First-principles data

With HSE06 ΔSCF on r2SCAN geometries, we obtain for a titanium dopant on a gallium site in cubic AsGa (charge +1, atom: As with 1 Ti at 2.47 Å and 3 Ga at 2.49 Å, 2.5 Å from the defect) (remark: such values missed their lab check; one k-point can split like atoms by about 0.3 eV) an As 3d binding energy shift with respect to the pristine bulk of 0.16 eV.